Computed values

compound & space group & system & functional & remark & result \\
\hline
N3 P5 Sn4 & R3 & - & MACE-MPA-0 (machine-learned potential) & doubtful: it relaxed to a cell whose proportions differ from the given one's by over 8% & bulk elastic modulus 33 GPa \\
RbHg & P-1 & - & r2SCAN & - & average volume per atom 42.7 A^3/atom \\
C1 Si2 & P2/m & - & PBEsol & - & computed VBM–CBM gap 0.00 eV \\
Ge2 La5 Te1 & Fmmm & germanium-site bismuth (Bi_Ge) (site 2 of 2), site fraction 1/8 & HSE06 & - & DOS near E_F (about ±0.4 eV) 0.954 states/eV per atom \\
Rh3 Ta1 & P63/mmc & (0001) face, thickness t = 11.0 Å & HISS & doubtful: it includes the strain energy of another functional's geometry & surface formation energy 2.75 J m⁻² \\
Hf3 Rh2 Zr1 & P4/mmm & neutral rhodium-site vacancy (V_Rh), 24-atom cell, μ_i = μ_i(pure element) & r2SCAN & - & formation enthalpy 2.69 eV \\
ZrNbW4 & F-43m & neutral W vacancy, 24-atom cell & HSE06 & - & DOS near E_F (about ±0.4 eV) 0.463 states/eV per atom \\
Cd2STe & Pmn21 & (100) surface, 13.1 Å film & BLYP+D3 & - & conduction band minimum below the vacuum level 3.80 eV \\
Bi1 Ti3 & I4/mcm & - & PBEsol & - & minimum optical phonon frequency ω_min at the Γ point (imaginary modes negative) 59.76 1/cm \\
Rh2CuAl & P4/mmm & Hg substituting for Al, 1 in 8 & HSE06 & - & DOS near E_F (about ±0.4 eV) 0.598 states/eV per atom \\
Cl6 Cs1 Hg1 In1 & P312 & (11-20) face, thickness t = 13.5 Å & r2SCAN & - & computed lowest direct bandgap 3.424 eV \\
Fe1 Hf2 Ni6 & C2/m & - & PBEsol & - & magnetization M 0.30 μ_B/atom \\
C4 Hf1 Si1 Ti6 & P-6m2 & - & SCAN+rVV10 & - & DOS near E_F (about ±0.4 eV) 0.439 states/eV per atom \\
Hf2Se3Te & P3m1 & Sb substituting for Te (site 1 of 2), 1 in 8 & optB88-vdW & doubtful: it includes the strain energy of another functional's geometry & substitutional energy 1.34 eV \\
As7 Ca4 P1 & Cm & - & MACE-MPA-0 (machine-learned potential) & - & ΔH_f -0.73 eV/atom \\
Cr2AlB2 MAB phase & - & - & PBEsol & - & ΔH_f -0.51 eV/atom \\